Simulation summary

Formula; Case; Functional; Ionization energy [eV]
BiSbSeTe2; sheet; DFT-PBE; 5.20